First-principles data

According to DFT (r2SCAN), MgLa$_{2}$HfO$_{6}$ in R-3, rhombohedral has an electron effective mass m* of 2.43 mₑ.
At the DFT (PBEsol) level, Si$_{2}$CGe in P6$_{3}$mc, hexagonal (biaxially strained by -2.25% in the (0001) plane) shows an electronic DOS in a window of about ±0.2 eV centered on the Fermi energy of 0.274 states/eV per atom, an energy relative to the unstrained structure of 7.571 meV atom⁻¹ and a mean in-plane normal stress in the tension-positive convention of -1.807 GPa.